First-principles data

## gaseous Co(CO)2(NO)(py), name: dicarbonyl(nitrosyl)(pyridine)cobalt
G0W0@ωB97X-D3(BJ)//ωB97X-D3(BJ) results
remark: not checked against measurements; spin-contaminated
binding energy of occupied level 19 (counted from the highest, with levels of like energy grouped): 14.9 eV
binding energy of occupied level 20 (counted from the highest, with levels of like energy grouped): 15.3 eV
binding energy of occupied level 21 (counted from the highest, with levels of like energy grouped): 15.5 eV
binding energy of occupied level 22 (counted from the highest, with levels of like energy grouped): 15.6 eV
binding energy of occupied level 23 (counted from the highest, with levels of like energy grouped): 15.7 eV
binding energy of occupied level 24 (counted from the highest, with levels of like energy grouped): 15.9 eV

## gaseous IrO2Br2, name: dibromodioxoiridium
G0W0@ωB97X-D3(BJ)//ωB97X-D3(BJ) results
remark: not checked against measurements
binding energy of occupied level 19 (counted from the highest, with levels of like energy grouped): 16.4 eV
binding energy of occupied level 20 (counted from the highest, with levels of like energy grouped): 16.6 eV
binding energy of occupied level 21 (counted from the highest, with levels of like energy grouped): 24.9 eV
binding energy of occupied level 22 (counted from the highest, with levels of like energy grouped): 29.3 eV
binding energy of occupied level 23 (counted from the highest, with levels of like energy grouped): 30.0 eV
binding energy of occupied level 24 (counted from the highest, with levels of like energy grouped): 30.7 eV

## gaseous Ir(PF3)4, name: tetrakis(trifluorophosphine)iridium
G0W0@ωB97X-D3(BJ)//ωB97X-D3(BJ) results
remark: not checked against measurements
binding energy of occupied level 19 (counted from the highest, with levels of like energy grouped): 19.7 eV
binding energy of occupied level 20 (counted from the highest, with levels of like energy grouped): 22.8 eV
binding energy of occupied level 21 (counted from the highest, with levels of like energy grouped): 23.0 eV
binding energy of occupied level 22 (counted from the highest, with levels of like energy grouped): 38.5 eV
binding energy of occupied level 23 (counted from the highest, with levels of like energy grouped): 40.1 eV

## gaseous Ru(allyl)Br(CO)2, name: (allyl)bromodicarbonylruthenium
G0W0@ωB97X-D3(BJ)//ωB97X-D3(BJ) results
remark: not checked against measurements
binding energy of occupied level 19 (counted from the highest, with levels of like energy grouped): 26.1 eV
binding energy of occupied level 20 (counted from the highest, with levels of like energy grouped): 35.0 eV